First-principles data

compound  symmetry  case  functional  remark  result
cubic diamond (C)  -  interstitial boron atom, q = +1  HSE06 (partly with r²SCAN force constants) + T-matrix  not checked against measurements; from a small supercell, whose images affect the defect strongly  lowest resonance frequency of phonon scattering from scattering phase shifts, sharp and broad resonances alike 7.9 THz
Al(iPr-amd)Cl2 adsorbed on Al/Cu-terminated η2-CuAl(001) (axes b < c < a)  -  iPr-amd: N,N'-diisopropylacetamidinate  detailed balance with unit sticking on rev-vdW-DF2  this method missed its lab check on binding energies  log10 of the rate constant for desorption in s⁻¹ at 200 °C 2.0; log10 of the rate constant for desorption in s⁻¹ at 300 °C 5.0; log10 of the rate constant for desorption in s⁻¹ at 400 °C 7.1
monoclinic HfO2  P21/c  C on O's site next to Sn on Hf's site, on the O site with 3 Hf neighbours at a mean 2.08 Å, net spin 1 μB at charge +1 and 2 μB at charge 0  HISS  one charge is never the lowest (negative U); the spin is unsure; other motions may carry the capture; one vibration describes it poorly; the host also self-traps holes; from an extrapolated curve; such barriers missed their lab check, and real ones can be far lower  activation barrier for capture of a hole at charge 0, Marcus model 0.00 eV
the aqueous cleavage of the Si-H bond of SiH(OH)2-H by F⁻  -  3 further explicit waters, etchant at 1 mol/L, associative path  ωB97M-V/C-PCM//B3LYP-D4  this method missed its lab check; in ωB97M-V/SMD it lies below a neighboring minimum, so is no barrier from that side  relative Gibbs energy of the third transition state (hydrogen transfer, 25 °C, separated reactants = 0) 39.6 kJ mol⁻¹
the reaction TiCl4* → TiCl3* + Cl* on Si-terminated C54-TiSi2(111) precovered with 17.6 H per nm²  -  1.36 nm² cell  rev-vdW-DF2  this method missed its lab check on clean surfaces' barriers; the layer has a lower arrangement that the search missed; the barrier may be too high, as the path starts above the reactants' lowest state; the surface itself rearranges; the search may have missed a lower arrangement of the layer; may include a further rebuilding of the surface; it binds differently on the clean surface  change in apparent activation energy relative to the clean surface, both measured from the gas phase 0.88 eV
dehydrated amorphous SiO2 with strained, exposed Si sites and 1.4 free OH/nm²  -  O atom (bonded to C and Si; one of 3 alike) of intact adsorbed Si(OEt)4, surface concentration Γ = 0.69 nm⁻²  HSE06 ΔSCF on r²SCAN+rVV10 geometries  not checked against measurements; one small patch, and a learned potential made the glass; the surface is metastable, as it has a lower form; at best metastable, as a reacted form is lower  O 1s XPS chemical shift with respect to gaseous tetraethyl orthosilicate (O bonded to C and Si) 1.17 eV
single aluminum adatom at the B-type step edge, with its triangular microfacet, on platinum (111)  -  -  r²SCAN+rVV10  the slab's magnetism may be an artefact  ΔE(terrace → step foot) -0.837 eV
interstitial H in non-crystalline In-Hf oxide of metal ratio In:Hf = 5:1  -  number of atoms: 155, sample index: 1  DD-PBE0 + transition-state theory with r²SCAN prefactors  a learned potential made the glass; the activation energy is too high, to judge by measurements on In-Ga-Zn oxides  Arrhenius activation energy of the defect diffusivity (q = +1, 100–400 °C) 1.28 eV; Arrhenius pre-exponential of the diffusivity as log10(D0 in cm²/s), q = +1, T = 100–400 °C -1.3
reaction Hf(N(CH3)2)3(Cp)* → Hf(CH3NCH2)(N(CH3)2)2(Cp)* + H* on Si-terminated HfSi(210) (axes b < c < a)  -  -  harmonic transition-state theory on RPBE//rev-vdW-DF2  DFT didn't follow the whole path; the reactant is unbound in this method, so this means little  log10 kf(200 °C) in s⁻¹ -2.3; log10 kf(300 °C) in s⁻¹ 0.2; log10 kf(400 °C) in s⁻¹ 1.9
ordered Hf0.5Zr0.5O2  Pc, no. 7  carbon-gallium pair (C_O–Ga_Hf), ordered alloy, lowest-energy configuration for each charge state  DD-r²SCAN  not checked against measurements  defect relaxation volume in charge state +3 at EF = E_VBM 7.1 Å^3; relaxation volume in charge state +3 with the Fermi level at the conduction band minimum 13.6 Å^3; formation energy shift per percent of tensile biaxial (001) strain, q = +3, at EF = EV -240 meV/%; strain sensitivity of the charged-state formation energy at the VBM, q = +3, uniaxial tensile stress along [100], signed per unit tensile strain -200 meV/%
interstitial O in non-crystalline In-Zn oxide of metal ratio In:Zn = 1:1  -  site average  DD-PBE0 + transition-state theory with r²SCAN prefactors  a learned potential made the glass; not checked against measurements; it may sooner change its charge at most sites; a lower hop is often missed  log₁₀(k/s⁻¹) for the lowest-barrier hop of the excess oxide ion, q = -2, 100 °C 2.6; log₁₀(k/s⁻¹) for the lowest-barrier hop of the excess oxide ion, q = -2, 250 °C 5.6; log₁₀(k/s⁻¹) for the lowest-barrier hop of the excess oxide ion, q = -2, 400 °C 7.2
hexagonal La2O3  P-3m1  Sr on La's site, net spin 1 μB at charge 0 and 0 μB at charge -1  HISS  the same atoms are lower as another defect; such values missed their lab check  photoluminescence linewidth at 0 K for recombination of a conduction-band electron with the defect in charge state 0 0.47 eV
gas-phase addition reaction between W((CH3)3CN)2(N(CH3)2)2 and H2O that gives W((CH3)3CNH)((CH3)3CN)(N(CH3)2)2(OH)  -  -  ωB97X-D3(BJ)  -  ΔS‡ (298 K, 1 bar, singlet path, vs. separated reactants) -181.5 J/(mol K); ΔE_ZPE (singlet TS minus separated reactants) 3.0 kJ mol⁻¹
Fe3(CO)9S2 in solid form  -  molecular crystal, SG P-1, 2 f.u./primitive cell  rev-vdW-DF2  -  mean bond length ⟨d(Fe–C)⟩ 1.776 Å; mean bond length ⟨d(Fe–S)⟩ 2.239 Å; mean bridged Fe···Fe interatomic distance 2.593 Å; smallest intermolecular O–C separation 3.16 Å; smallest intermolecular S–O separation 3.35 Å; shortest intermolecular O···O distance 2.99 Å
β-Si3N4(0001) with 6.0 NH2 and 6.0 NH per nm², after 4.0 exchanges per nm² of NH2 for F  -  one impact of a neutral 25 eV Ar atom, incident along the normal, on a line that passes 1.43 Å from F 0.2 Å below the top and 1.64 Å from H 0.8 Å below the top, slab at 0 K, depths below the host's highest atom, negative above it  r²SCAN molecular dynamics  one trajectory, not a mean  potential energy gain after 1.2 fs -0.03 eV; potential energy gain after 7.1 fs 0.09 eV; potential energy gain after 13 fs 1.07 eV; potential energy gain after 19 fs 4.21 eV; potential energy gain after 26.9 fs 8.43 eV; potential energy gain after 31.4 fs 11.42 eV
clean 2×1-reconstructed Ge(001) surface  -  band of the umbrella of GeH3 bonded to Ge (one mode per cell) at the reacting site after the step GeH4(g) → GeH3* + H* (at the two atoms of one dimer (bare Ge and bare Ge)), simulation cell of 2.6 nm²  rev-vdW-DF2  not checked against measurements; the product may have lower forms  per-cell infrared absorption intensity for light polarized normal to the surface 110 km/mol
H2 adsorbed on Cl-precovered (5.2 nm⁻²) Si-terminated TaSi2(10-12)  -  A = 1.53 nm²  RPBE//rev-vdW-DF2  a rough estimate, and no saddle  E_barrier for adlayer penetration, from the gas phase 0.11 eV
clean β-Ga2O3 (010) surface  -  ordered monolayer of the carboxylic acid C19H38O2 (R-COOH → RCOO* + H*, R = octadecyl, H* on a surface anion), 4.37 molecules per square nanometre, with 3 in the computational cell  r²SCAN+rVV10 on rev-vdW-DF2 geometries  this kind of calculation missed its lab check; such changes were mostly too negative  vacuum level shift ΔE_vac on coating, excluding band bending -1.07 eV
bare CoSi2(111), ending in a Si-Co-Si trilayer  -  intact adsorbed SiH3, coverage 0.91 per nm²  r²SCAN on r²SCAN+rVV10 geometries  -  adsorbate-modified work function 4.96 eV
CuAu-I ordered In0.5Ga0.5As  -  interstitial vanadium atom, chemically ordered alloy, most stable configuration on the diffusion path  HSE  not checked against measurements  defect relaxation volume in charge state +2 at EF = E_VBM 12.1 Å^3; relaxation volume in charge state +2 with the Fermi level at the conduction band minimum 45.4 Å^3
amorphous InGaZnO4 of low density (5.53 g/cm³)  -  O atom (neighbours Ga at 1.88 Å (which has 4 O), Ga at 1.89 Å (5 O), Ga at 1.93 Å (5 O)), defect-free, quenched sample 7, 1 eV broadening, energy scale calibrated to ZnO's measured peak  r²SCAN with a full core hole  not checked against measurements; a learned potential made the glass  cross section at the 1st of 2 maxima in the O K-edge NEXAFS spectrum 1.31 Mb; O K-edge XAS peak cross-section (peak 2 of 2) 0.78 Mb
alpha-GaN  -  beryllium-silicon pair (Be_Ga–Si_Ga), charge 0, Cs symmetry, local vibrational mode: the 7th highest of 9, shared by the defect's Si and Be, in a phonon gap  r²SCAN  -  fraction of the mode's kinetic energy localized on the defect's Si atom 0.28; fraction of the mode's kinetic energy localized on the defect's Be atom 0.23; mode kinetic energy fraction on N at 1.80 Å from the defect's Si 0.08; mode kinetic energy fraction on N at 1.79 Å from the defect's Si 0.07; mode kinetic energy fraction on N at 1.78 Å from the defect's Si 0.07; mode kinetic energy fraction on N at 1.76 Å from the defect's Si 0.06
gallium zinc oxide (amorphous, 1 Ga per 1 Zn)  -  O atom (neighbours Ga at 1.86 Å (which has 3 O), Ga at 1.89 Å (4 O), Zn at 1.99 Å (4 O); H at 2.16 Å; 2.16 Å from the defect) at an O vacancy with one H 3.9 Å away (charge -1; as H on metal; the missing O was bonded to 3 Ga; the metals nearest to the vacant site are Ga at 1.3 Å, Ga at 1.5 Å, Zn at 1.8 Å, Zn at 3.2 Å and Zn at 3.3 Å)  r²SCAN  not checked against measurements; a learned potential made the glass; metals trap two of the electrons; without the cell's charged background, about 0.2 eV higher per unit of positive charge; with the core hole its sign may differ  initial-state O 1s core-level binding energy shift relative to the O average in the defect-free film -0.08 eV; initial-state O 1s core-level binding energy shift relative to the same atom in the defect-free structure -0.74 eV
4H-SiC  -  aluminum-aluminum pair (Al_Si–Al_Si), Si(h)–Si(h) pair, M = 1 μB (q = -1), M = 0 μB (q = -2)  DD-r²SCAN  the pair isn't bound at some charges  mass-weighted lattice relaxation ΔQ between the -1 and -2 charge states 0.77 amu^½ Å; maximum atomic displacement between charge states -1 and -2 0.06 Å